Computed values

* ordered V5In0.5Ga0.5 (No. 12), +2% isotropic strain within the (100) plane: TM theoretical band gap 0.00 eV
* ordered Ta0.5Nb0.5W2 (No. 35): HSE06 theoretical band gap 0.00 eV
* yttrium palladium arsenide (YPd2As2) (No. 164), with the lattice vectors of YCu2As2: HSE06 theoretical band gap 0.00 eV
* CsRb5Cl2Br4 (No. 12): PBEsol theoretical band gap 4.32 eV